Formula, Symmetry, System, Functional, E_vac − E_CBM [eV]
InTaO4, C2/m, "(001) surface, 13.2 Å film", HSEsol, 5.57